DFT results

Ba-Pt-Ag compound Ba₇PtAg₄ in Cm; DFT-r2SCAN; volume 42.0 Å³/atom
TiGeSb in P4/nmm; DFT-r2SCAN (remark: metallic, and in good metals electrons carry most of the heat); electronic thermal conductivity by Wiedemann Franz at 300 K 29 W/(m K); bulk over shear modulus 1.26; longitudinal sound speed 5.57 km/s; transverse sound speed 3.46 km/s; mean sound speed 3.81 km/s; Debye temperature 427 K; minimum lattice thermal conductivity 0.98 W/(m K)
Ce₂TaNbN₆ (cerium tantalum niobium nitride) in P2₁/c; DFT-r2SCAN; volume 12.7 Å³/atom
YNi₂PaO₆ (yttrium nickel protactinium oxide) in P2₁/c; DFT-HSE06; sizes of the largest moments within atomic spheres (Ni) 1.66 μB